DFT results

A Xe atom (no bond to the surface) of reacted XeF2 (split into Xe (with no bond to the surface) and 2 × F (on Si)) on silicon (100) surface (2×1) whose dimers each carry one hydrogen atom and one OH group, with all the groups on the same side of the row (coverage 0.85 per nm²) was studied in PBEsol ΔSCF on r2SCAN+rVV10 geometries (remark: not checked against measurements; other products may be lower), where its core-level Xe 3d5/2 binding-energy shift (relative to Xe bonded to 2 F in gaseous XeF2) equals -4.65 eV.